crystal  space group  system  functional  calculated band gap [eV]
ordered Al0.5In0.5Sc  Cmcm, #63  lattice fixed to that of MgSc2In  DFT (PBEsol)  0.00